Within HSE06 hybrid DFT, neutral antisite palladium on the silver sublattice (Pd(Ag)) in tetragonal ScPd2Ag [P4/mmm] (relative to the pure elements, supercell of 32 atoms) (remark: doubtful: it includes the strain energy of another functional's geometry) is found to have a defect formation energy of -1.58 eV.

A tin atom occupying an aluminum lattice site (Sn(Al)) (9-fold site) in orthorhombic PdAl3 [Pnma] (on 1 of 24 sublattice sites) was studied in PET-MAD-S 1.6 (machine-learned potential), where its substitution energy equals 0.74 eV.

Within rev-vdW-DF2, A15 V3Pd [Pm-3n] is found to have a D(E) averaged from about 0.4 eV below to about 0.4 eV above E_F of 1.359 states/eV per atom.

Sc2C [P-3m1] was studied in TM, where its D(E) averaged from about 0.4 eV below to about 0.4 eV above E_F equals 0.782 states/eV per atom.

Within r2SCAN meta-GGA, ThAsS [P4/nmm] is found to have a unit cell dimension a of 4.036 Å and a lattice constant c of 8.332 Å.

Within r2SCAN+SOC, cubic Ta4Pt4Al3In [P-43m] is found to have a volume of 18.7 Å³ per atom.

Within MS2, a bismuth atom occupying a selenium lattice site (Bi(Se)) in tetragonal magnesium selenide [P4_2/mnm] (on 1 of 16 sublattice sites) is found to have a net spin magnetic moment per cell of 1 μB and a maximum spin magnetic moment on a single atom of 0.339 μB.

Within HSE06 hybrid DFT, the (010) facet of monoclinic PtNi2Ag3O6 [C2/m] (slab thickness = 13.5 Å) is found to have a D(E) averaged from about 0.2 eV below to about 0.2 eV above E_F of 0.201 states/eV per atom, a spin polarisation near the Fermi level of 82.42 % and a maximum spin magnetic moment on a single atom of 1.617 μB.

Ba substituting for Sr in Sr2CaO3 [P-3m1] (1 in 8) was studied in r2SCAN+D4, where its substitution energy equals 0.83 eV.

Within r2SCAN meta-GGA, a neutral magnesium-site vacancy (V(Mg)) (14-fold site) in rhombohedral Mg4Ag3Ge [R-3m] (32-atom simulation cell) is found to have a D(E) averaged from about 0.4 eV below to about 0.4 eV above E_F of 0.265 states/eV per atom.

Within r2SCAN meta-GGA, triclinic Ta3Nb3B8 [P-1] is found to have a volume of 10.4 Å³ per atom.

Within HSE06 hybrid DFT, tetragonal SrCaNb2O6 [I-42m] is found to have a D(E) averaged from about 0.2 eV below to about 0.2 eV above E_F of 0.243 states/eV per atom.